Calculated properties

Task: estimate the r²SCAN result for Al2CuCr (P4/mmm).
Answer: reflectivity for light of wavelength 450 nm 47 %, reflectivity for light of wavelength 550 nm 49 %, reflectivity for light of wavelength 633 nm 52 % and reflectivity for light of wavelength 650 nm 53 %

Task: estimate the r²SCAN result for PbAu2Ca2 (P4/mbm).
Answer: reflectivity for light of wavelength 450 nm 55 %, reflectivity for light of wavelength 550 nm 57 %, reflectivity for light of wavelength 633 nm 69 % and reflectivity for light of wavelength 650 nm 70 %

Q: What does r²SCAN give for Pt2Mg4LaSr (Amm2)?
A: The reflectivity for light of wavelength 450 nm is 52 %, the reflectivity for light of wavelength 550 nm is 59 %, the reflectivity for light of wavelength 633 nm is 60 % and the reflectivity for light of wavelength 650 nm is 59 %.

Task: estimate the r²SCAN result for LaSbP2 (Cm).
Answer: reflectivity for light of wavelength 450 nm 50 %, reflectivity for light of wavelength 550 nm 46 %, reflectivity for light of wavelength 633 nm 44 % and reflectivity for light of wavelength 650 nm 44 %

Task: estimate the r²SCAN result for Sc2Y2Ge2O (I4/mmm).
Answer: reflectivity for light of wavelength 450 nm 38 %, reflectivity for light of wavelength 550 nm 47 %, reflectivity for light of wavelength 633 nm 42 % and reflectivity for light of wavelength 650 nm 41 %

Task: estimate the r²SCAN result for Pd2Nb (I4/mmm).
Answer: reflectivity for light of wavelength 450 nm 53 %, reflectivity for light of wavelength 550 nm 50 %, reflectivity for light of wavelength 633 nm 49 % and reflectivity for light of wavelength 650 nm 50 %

Task: estimate the r²SCAN result for Sn4Rh6La (P-6m2).
Answer: reflectivity for light of wavelength 450 nm 50 %, reflectivity for light of wavelength 550 nm 54 %, reflectivity for light of wavelength 633 nm 54 % and reflectivity for light of wavelength 650 nm 55 %

Q: What does r²SCAN give for Pt6Mg2B (P4/mmm)?
A: The reflectivity for light of wavelength 450 nm is 63 %, the reflectivity for light of wavelength 550 nm is 71 %, the reflectivity for light of wavelength 633 nm is 71 % and the reflectivity for light of wavelength 650 nm is 71 %.

Task: estimate the r²SCAN result for Y2Pt9Sn (P4/mmm).
Answer: reflectivity for light of wavelength 450 nm 63 %, reflectivity for light of wavelength 550 nm 56 %, reflectivity for light of wavelength 633 nm 57 % and reflectivity for light of wavelength 650 nm 57 %

Task: estimate the r²SCAN result for PtIr2Rh (R3m).
Answer: reflectivity for light of wavelength 450 nm 76 %, reflectivity for light of wavelength 550 nm 78 %, reflectivity for light of wavelength 633 nm 79 % and reflectivity for light of wavelength 650 nm 79 %

Q: What does r²SCAN give for Ga2AgBaGe (Imm2)?
A: The reflectivity for light of wavelength 450 nm is 54 %, the reflectivity for light of wavelength 550 nm is 58 %, the reflectivity for light of wavelength 633 nm is 53 % and the reflectivity for light of wavelength 650 nm is 52 %.

Task: estimate the r²SCAN+U result for K2FeIrO6 (Fm-3m).
Answer: reflectivity for light of wavelength 450 nm 29 %, reflectivity for light of wavelength 550 nm 36 %, reflectivity for light of wavelength 633 nm 29 % and reflectivity for light of wavelength 650 nm 31 %

Task: estimate the r²SCAN result for GaBa2Si3 (Fmmm).
Answer: reflectivity for light of wavelength 450 nm 38 %, reflectivity for light of wavelength 550 nm 29 %, reflectivity for light of wavelength 633 nm 28 % and reflectivity for light of wavelength 650 nm 27 %

Task: estimate the r²SCAN+U+rVV10 result for MnLiK2Cl6 (P-3m1).
Answer: reflectivity for light of wavelength 450 nm 7 %, reflectivity for light of wavelength 550 nm 5 %, reflectivity for light of wavelength 633 nm 3 % and reflectivity for light of wavelength 650 nm 3 %

Task: estimate the r²SCAN+rVV10 result for PrAuBi2 (P4/nmm).
Answer: reflectivity for light of wavelength 450 nm 61 %, reflectivity for light of wavelength 550 nm 63 %, reflectivity for light of wavelength 633 nm 63 % and reflectivity for light of wavelength 650 nm 63 %

Task: estimate the r²SCAN result for NiCaGe3 (Cmmm).
Answer: reflectivity for light of wavelength 450 nm 48 %, reflectivity for light of wavelength 550 nm 46 %, reflectivity for light of wavelength 633 nm 46 % and reflectivity for light of wavelength 650 nm 47 %

Task: estimate the r²SCAN result for Ni6B2As (Immm).
Answer: reflectivity for light of wavelength 450 nm 48 %, reflectivity for light of wavelength 550 nm 55 %, reflectivity for light of wavelength 633 nm 57 % and reflectivity for light of wavelength 650 nm 57 %

Task: estimate the r²SCAN result for Al5Ag5LaBa (Pmmm).
Answer: reflectivity for light of wavelength 450 nm 54 %, reflectivity for light of wavelength 550 nm 58 %, reflectivity for light of wavelength 633 nm 60 % and reflectivity for light of wavelength 650 nm 60 %

Task: estimate the r²SCAN result for Ga2Ca2SrSi2 (Immm).
Answer: reflectivity for light of wavelength 450 nm 42 %, reflectivity for light of wavelength 550 nm 43 %, reflectivity for light of wavelength 633 nm 41 % and reflectivity for light of wavelength 650 nm 40 %

Task: estimate the r²SCAN result for Co2HfThH6 (R-3m).
Answer: reflectivity for light of wavelength 450 nm 37 %, reflectivity for light of wavelength 550 nm 38 %, reflectivity for light of wavelength 633 nm 36 % and reflectivity for light of wavelength 650 nm 36 %

Task: estimate the r²SCAN result for ZrAcAsO2 (Cmcm).
Answer: reflectivity for light of wavelength 450 nm 25 %, reflectivity for light of wavelength 550 nm 25 %, reflectivity for light of wavelength 633 nm 25 % and reflectivity for light of wavelength 650 nm 26 %

Task: estimate the r²SCAN result for PtNiCoFe (Pmmm).
Answer: reflectivity for light of wavelength 450 nm 65 %, reflectivity for light of wavelength 550 nm 64 %, reflectivity for light of wavelength 633 nm 65 % and reflectivity for light of wavelength 650 nm 64 %

Q: What does r²SCAN give for Ir4NaP12 (Im-3)?
A: The reflectivity for light of wavelength 450 nm is 41 %, the reflectivity for light of wavelength 550 nm is 36 %, the reflectivity for light of wavelength 633 nm is 33 % and the reflectivity for light of wavelength 650 nm is 33 %.

Task: estimate the r²SCAN result for Rh6Hf5Sc (Cmmm).
Answer: reflectivity for light of wavelength 450 nm 31 %, reflectivity for light of wavelength 550 nm 32 %, reflectivity for light of wavelength 633 nm 52 % and reflectivity for light of wavelength 650 nm 55 %